r²SCAN+rVV10 gives polar orthorhombic (Pca21) ZrO2 with In on 6.25% of the cation sites and compensating vacancies on 1.56% of the O sites (clamped to the polar phase's (001) plane at -2% biaxial strain, in its own lowest orientation, one quasi-random Zr30In2O63 cell) an ECN(In) of 6.1, an average bond distance of In to its bonded neighbors of 2.182 Å, an ECN(Zr) of 6.7, an average bond distance of Zr to its bonded neighbors of 2.141 Å, an ECN(O) of 3.4 and an average bond distance of O to its bonded neighbors of 2.142 Å.